formula, system, functional, minimum Ta–O interatomic distance in charge state +1 [Å], "off-center distance of the Ta dopant, charge state +1 [Å]", minimum Ta–O interatomic distance in charge state 0 [Å], "off-center distance of the Ta dopant, charge state 0 [Å]", minimum Ta–O interatomic distance in charge state -1 [Å], "off-center distance of the Ta dopant, charge state -1 [Å]"
hafnon (HfSiO₄), tantalum substituting for silicon, DD-RSH-CAM, 1.80, 0.00, 1.86, 0.00, 1.91, 0.00